Formula  Symmetry  System  Method  Average distance between W and its 8 nearest neighbours [Å]  Average distance between Ta and its 8 nearest neighbours [Å]
TaWAs2  P2_1/c  2/2 superlattice  r²SCAN  2.671  2.721